When K [Im-3m] is calculated with HISS, the density of states within about 0.2 eV of the Fermi level is 0.668 states/eV per atom and the mean Fermi velocity is 9.440 10⁵ m/s.
We ran LDA on AlGa₂ZnBa [#119] (+2% uniaxial strain along [001], other dimensions held) and found that its density of states within about 0.2 eV of the Fermi level is 0.309 states/eV per atom, its energy relative to the unstrained cell is 2.588 meV/atom and its uniaxial stress, positive in tension is 1.936 GPa.
When InGa₂AsBi₂ [#119] is calculated with MS-B86bl, the density of states within about 0.2 eV of the Fermi level is 0.117 states/eV per atom.
We ran LDA on BiIrSr₂O₆ [#2] (on the lattice of Ba2IrBiO6) and found that its density of states within about 0.2 eV of the Fermi level is 0.621 states/eV per atom, its spin polarisation near the Fermi level is -25.44 % and its largest spin moment on one atom is 0.641 μB.
When AlWNb₂ [#225] is calculated with rev-vdW-DF2, the density of states within about 0.2 eV of the Fermi level is 1.096 states/eV per atom and the mean Fermi velocity is 2.783 10⁵ m/s.
When IrTaHf₂ [#123] (on the lattice of Hf2TaNi) is calculated with HSE06, the density of states within about 0.2 eV of the Fermi level is 0.729 states/eV per atom and the mean Fermi velocity is 3.756 10⁵ m/s.
When Zn₂Mg₂Sr [#12] is calculated with WC, the density of states within about 0.2 eV of the Fermi level is 0.604 states/eV per atom, the Drude plasma energy (mean over directions) is 5.246 eV and the resistivity times mean free path, ρλ (mean over directions) is 12.28 10⁻¹⁶ Ω m².
We ran SCAN on Au2Sn [I4/mcm] (remark: doubtful) and found that its density of states within about 0.2 eV of the Fermi level is 0.309 states/eV per atom.
We ran r2SCAN on Sn₂ZrTe₆ [#148] and found that its density of states within about 0.2 eV of the Fermi level is 0.630 states/eV per atom.
We ran PBEsol on TaW3Ni2 [Fmm2] and found that its density of states within about 0.2 eV of the Fermi level is 0.838 states/eV per atom.
When ZrHfFe₂Mn₂Si₄ [#21] (+3.6% shear strain between [010] and [001]) is calculated with r2SCAN, the density of states within about 0.2 eV of the Fermi level is 0.408 states/eV per atom, the spin polarisation near the Fermi level is 25.53 %, the largest spin moment on one atom is 2.816 μB, the energy relative to the unstrained cell is 5.642 meV/atom and the shear stress is 3.607 GPa.
When CoLuPO [#129] (-0.75% biaxial strain in the (001) plane) is calculated with r2SCAN, the density of states within about 0.2 eV of the Fermi level is 0.222 states/eV per atom, the spin polarisation near the Fermi level is 36.79 %, the largest spin moment on one atom is 0.525 μB, the energy relative to the unstrained cell is 1.305 meV/atom and the mean in-plane stress, positive in tension is -2.040 GPa.
When VTi₃C₂As₂ [#156] (on the lattice of Ti3VC2Sb2) is calculated with MS1, the density of states within about 0.2 eV of the Fermi level is 0.468 states/eV per atom.
We ran rev-vdW-DF2+SOC on CoTa [#221] (on the lattice of VCo) and found that its density of states within about 0.2 eV of the Fermi level is 1.318 states/eV per atom and its largest spin moment on one atom is 0.000 μB.
When Ag₄CaSb₂ [#166] is calculated with N12-SX, the density of states within about 0.2 eV of the Fermi level is 0.136 states/eV per atom.
When cubic zirconium monoxide is calculated with r2SCAN, the density of states within about 0.2 eV of the Fermi level is 0.456 states/eV per atom and the mean Fermi velocity is 7.686 10⁵ m/s.